DFT results

compound & space group & system & method & remark & result \\
\hline
CH$_{3}$C(O)CC(CH)O/Ir(211) adsorption system & - & - & rev-vdW-DF2 & this method missed its lab check & formation energy (against CH4(g), H2O(g) and H2(g)) 4.68 eV \\
amorphous SiOCN with 11 at.% H (Si$_{40}$O$_{40}$N$_{18}$C$_{10}$H$_{14}$ model) & - & one CO2 molecule & transition-state theory on r²SCAN+rVV10 & not checked against measurements; the glass is a bond-switching model; may hold only below about 10^3 Pa; for the intact gas, which may also react with the glass; uncertain by an order of magnitude or more; a real film may be far more permeable & log10 of the permeability in mol/(m s Pa) (dilute gas, 25 °C, median over 5 cells) -26.4 \\
ordered Hf$_{0.5}$Zr$_{0.5}$O$_{2}$ & Pc, No. 7 & vacancy–hydrogen complex (V$_{\mathrm{Zr}}$–H$_{\mathrm{i}}$), polar orthorhombic phase, Hf and Zr in alternate (001) planes, charge -1, atom: Zr with 6 O at 2.00 to 2.27 Å, 3.7 Å from the defect & PBEsol ΔSCF on r²SCAN geometries & such values missed their lab check, which had only other elements & core-level Zr 3d binding-energy shift (relative to the perfect crystal) -0.07 eV \\
amorphous oxide of In and Zn in the atomic ratio 2:1 & - & Zn atom (bonded to 4 O at 1.95 to 2.04 Å), quenched sample no. 1, free of defects & r²SCAN with semicore states & such values missed their lab check; a learned potential made the glass; the sign means little, as η is near 1 & quadrupole coupling C_Q of ⁶⁷Zn -15.3 MHz \\